Simulation summary

Q: What does r2SCAN+rVV10 give for a vacuum-separated Hf0.5Zr0.5O2 (111) slab containing 6 cation planes and constructed from the non-centrosymmetric orthorhombic structure (space group Pca2_1) (polar axis c, Hf and Zr in alternate planes, with 1 × (OH⁻ added on the positive face and H⁺ added on the negative face), doped with 1 La for Hf and 1 interstitial H per 45 Å² cell, dopants in the outermost cation layer at the polarization's negative face) (remark: not checked against measurements)?
A: The mean effective co-ordination number of lanthanum is 6.6, the average nearest-neighbor bond length of La is 2.451 Å, the average net Bader charge per La atom is 2.20 e, the distance between the closest pair of La and H atoms is 4.31 Å and the average change in bond vectors far from the dopants is 0.00 Å.